DFT results

formula	symmetry	system	functional	remark	result
reaction Ti(N(CH3)2)3Cp(g) + 2 SiH4(g) → TiSi2(s) + C2H4(g) + 3 HCN(g) + 6 CH4(g)	-	-	ωB97M(2) with measured sublimation enthalpies and rev-vdW-DF2's formation energy of the solid	the same calculation in ωB97M-V missed its lab check	reaction enthalpy at 298 K -0.71 eV
a-Ga-Zn-O (cation ratio Ga:Zn = 1:5)	-	metal with a share of the trapped electrons at interstitial H (charge -1; with two electrons trapped on metals)	LAK ΔSCF on r2SCAN geometries	not checked against measurements; a learned potential made the glass; without the cell's charged background, about 0.2 eV higher per unit of positive charge; most sites may ionize in a larger cell; most sites include a lasting rearrangement of the glass; most sites are probably less stable than at charge +1	core-level Zn 2p binding-energy shift (relative to its element's mean in the defect-free film, mean over 42 sites where that is Zn) -0.16 eV; core-level Zn 2p binding-energy shift (relative to its element's mean in the defect-free film, lowest of 42 sites where that is Zn) -0.90 eV; core-level Zn 2p binding-energy shift (relative to its element's mean in the defect-free film, highest of 42 sites where that is Zn) 0.64 eV; core-level Zn 2p binding-energy shift (relative to its element's mean in the defect-free film, mean over the 9 sites where it's bonded to 2 O) 0.03 eV; core-level Zn 2p binding-energy shift (relative to its element's mean in the defect-free film, mean over the 33 sites where it's bonded to 3 O) -0.22 eV
Be-doped BP (F-43m, 6.7×10²⁰ cm⁻³, 1.56% of B sites substituted)	-	neutral dopants in a periodic supercell, undoped r2SCAN lattice parameters, without SOC	r2SCAN meta-GGA	not checked against measurements	number of free holes per dopant 1
free-standing (101) slab of tetragonal (P42/nmc) ZrO2 with 6 cation layers	-	3.6 × 3.6 × 5.2 Å indexing cell, bare, 1 Zr replaced by Ce per 45 Å² cell, dopants in the top cation layer	r2SCAN+rVV10	this method missed its lab check	segregation energy from the film's middle (negative if favorable) -1.003 eV per Ce
tetragonal NbAl3	#139	-	r2SCAN meta-GGA	-	mean Bader charge of Nb -0.58 e; mean Bader charge of Al 0.19 e
amorphous In-Ga oxide (In:Ga = 1:5)	-	In atom (with a share of the trapped electrons; neighbours O at 2.14, 2.22, 2.23 and 2.31 Å; nearest metal Ga at 2.74 Å; 2.18 Å from the defect) at an O vacancy (charge 0; the missing O was bonded to 1 In and 2 Ga; nearest metals Ga at 1.6 Å, Ga at 2.1 Å, In at 2.2 Å, Ga at 3.0 Å and Ga at 3.3 Å)	r2SCAN meta-GGA	such values missed their lab check, which had only other elements; a learned potential made the glass	quadrupole coupling C_Q of ¹¹⁵In -302 MHz; field-gradient asymmetry η 0.27
h-BN	P63/mmc	N on B's site next to a vacancy of B, at the measured lattice, charge +1, spin 1, about C2v symmetry, nucleus: N with 1 N at 1.36 Å and 2 B at 1.44 to 1.45 Å, 1.36 Å from the atom with the most spin, mean of 2 alike	PBEsol on HSE06 geometries	-	isotropic ¹⁴N hyperfine coupling a -1.76 MHz; axial ¹⁴N hyperfine coupling b (A∥ = a + 2b) 2.55 MHz; quadrupole coupling eQVzz/h of ¹⁴N 3.12 MHz; net spin on the atom (in its Voronoi cell) 0.098 electrons
HBr-dosed m-HfO2(-111), initially clean, at an uptake of 6.9 HBr nm⁻²	-	reaction HBr(g) → HBr(surface, split or whole), simulation cell with a 1.31 nm² cross-section parallel to the surface	RPBE//r2SCAN+rVV10	not checked against measurements; a rebuilt layer, which a real surface needn't reach	mean reaction energy (from 5.3 per nm² up to this coverage) 0.19 eV
amorphous InGaZnO4 (cooled at 3 K/ps)	-	O atom (bonded to 2 In and 2 Zn; 3.73 Å from the defect) at an O vacancy with one H 2.2 Å away (charge -1; as H on metal; the missing O was bonded to 2 Ga and 1 Zn; the metals nearest to the vacant site are Ga at 1.6 Å, Ga at 1.6 Å, Zn at 2.1 Å, Ga at 3.2 Å and Zn at 3.4 Å)	HSE06 on r2SCAN geometries	such values missed their lab check; a learned potential made the glass; metals trap two of the electrons, and in HSE06 such forms are almost never as stable as charge +1	quadrupole coupling C_Q of ¹⁷O -1.66 MHz
aqueous cleavage of the Ge-Ge bond of GeH2-Ge on an edge of a ten-atom cage cut from germanium and capped with H, as on a (100) face (a cluster model of germanium) by water	-	3 additional explicit water molecules, pure water, direct pathway without an adduct	r2SCAN-D4/SMD//B3LYP-D4	this method missed its lab check; in ωB97M-V/SMD it lies below a neighboring minimum, so is no barrier from that side	Gibbs energy of the second transition state relative to the separated reactants (H transfer, 25 °C) 134.7 kJ/mol
hexagonal HfB2	#191	Na hopping between interstitial positions	RPBE on r2SCAN geometries	not checked against measurements; may not be converged with the cell's size	solution energy at the highest saddle (against bulk Na) 13.37 eV
extra Al atom in phosphosilicate glass with one P to eight Si	-	q = +2, E_F = E_g/2 above the VBM, average of the lowest-energy sites of all cells	r2SCAN+rVV10 on r2SCAN geometries	not checked against measurements; the glass is a bond-switching model	solution energy (against bulk Al) 0.97 eV